{"formula": "AlSe", "case": "sheet, -1% biaxial strain in its plane", "xc": "DFT-r2SCAN", "ionization energy [eV]": 6.09}
{"formula": "SnMoS4", "case": "2D slab", "xc": "DFT-r2SCAN", "ionization energy [eV]": 5.96}
{"formula": "YI3", "case": "sheet, on the lattice of NpI3", "xc": "HISS", "ionization energy [eV]": 6.70}
{"formula": "SnS2", "case": "2D slab, +2% biaxial strain in its plane", "xc": "DFT-PBEsol", "ionization energy [eV]": 6.90}
{"formula": "InGaSSe", "case": "2D slab", "xc": "DFT (LDA)", "ionization energy [eV]": 5.67}
{"formula": "GeBiSbTe4", "case": "2D slab, +1.2% biaxial strain in its plane", "xc": "DFT-r2SCAN", "remark": "doubtful", "ionization energy [eV]": 5.42}
{"formula": "FeCl3", "case": "sheet", "xc": "DFT-PBEsol", "remark": "not the ground state", "ionization energy [eV]": 7.00}
{"formula": "W2S2SeTe", "case": "sheet", "xc": "HSEsol", "remark": "doubtful", "ionization energy [eV]": 5.89}
{"formula": "Sn2GeSe6", "case": "sheet, +1% biaxial strain in its plane", "xc": "PBEsol+D3(BJ)", "ionization energy [eV]": 5.80}
{"formula": "AgF", "case": "2D slab, +2% biaxial strain in its plane", "xc": "DFT-r2SCAN", "ionization energy [eV]": 5.65}
{"formula": "Cu2BrI", "case": "2D slab", "xc": "DFT-PBEsol", "remark": "doubtful", "ionization energy [eV]": 4.89}
{"formula": "Sb4S3Se3", "case": "2D slab, +4% biaxial strain in its plane", "xc": "HSE06@PBE", "remark": "doubtful", "ionization energy [eV]": 6.09}
{"formula": "Ga4TeSeS2", "case": "sheet, +0.75% uniaxial strain along a shortest lattice vector", "xc": "DFT (LDA)", "remark": "doubtful", "ionization energy [eV]": 5.82}
{"formula": "Ge2Bi2Se5", "case": "2D slab, +0.5% biaxial strain in its plane", "xc": "sX-LDA", "ionization energy [eV]": 6.10}
{"formula": "TiSn3Se8", "case": "2D slab, -0.75% uniaxial strain in its plane, at right angles to a shortest lattice vector", "xc": "DFT-r2SCAN", "ionization energy [eV]": 6.06}
{"formula": "InSiTe3", "case": "2D slab, -1.5% biaxial strain in its plane", "xc": "DFT-PBEsol", "ionization energy [eV]": 5.11}